ordered Ge0.25Si0.75O2 [P-4, tetragonal] (+2.4% biaxial strain in the (001) plane, other dimensions held) was studied in DFT-PBE (remark: doubtful), where its hole effective mass (harmonic mean over directions) equals 3.907 m0. Within DFT-PBE, ordered Ge0.5Si0.5O2 [Cm, monoclinic] (-3% biaxial strain in the (100) plane) (remark: doubtful) is found to have a hole effective mass (harmonic mean over directions) of 4.142 m0. Within DFT-r2SCAN, CdSiO3 [Pmn2_1, orthorhombic] (on the lattice of ZnSiO3) (remark: doubtful) is found to have a hole effective mass (harmonic mean over directions) of 2.424 m0. Within GLLB-SC, ordered Sc0.5In0.5N [Pna2_1, orthorhombic] (remark: doubtful) is found to have a hole effective mass (harmonic mean over directions) of 3.425 m0. Tl2SiF6 [Fm-3m] was studied in DFT-r2SCAN, where its hole effective mass (harmonic mean over directions) equals 1.193 m0. Within mBJ, Sc4InN5 [C2/m] is found to have a hole effective mass (harmonic mean over directions) of 0.672 m0. α-AlH3 (-1.6% biaxial strain in the (0001) plane) was studied in DFT-PBE (remark: doubtful), where its hole effective mass (harmonic mean over directions) equals 1.492 m0. rutile GeO2 [P42/mnm] (+1.6% uniaxial strain along [100], other dimensions held) was studied in DFT-PBEsol, where its hole effective mass (harmonic mean over directions) equals 1.370 m0, its E_strain equals 1.895 meV/atom and its uniaxial stress (+ tensile, − compressive) equals 4.588 GPa. B2NP [P-6m2, hexagonal] was studied in PBE+D3(BJ), where its hole effective mass (harmonic mean over directions) equals 0.105 m0. Within DFT-PBEsol, NbVMoO8 [Cm] (+1% uniaxial strain along [001]) is found to have a hole effective mass (harmonic mean over directions) of 2.129 m0, an E_strain of 0.273 meV/atom and a uniaxial stress (+ tensile, − compressive) of 1.087 GPa. rutile SnO2 [P4_2/mnm, tetragonal] was studied in DFT-PBE, where its hole effective mass (harmonic mean over directions) equals 1.429 m0. Within DFT-PBEsol, NaLaTi2O6 (sodium lanthanum titanium oxide) [I-42m, tetragonal] (remark: doubtful) is found to have a hole effective mass (harmonic mean over directions) of 1.943 m0.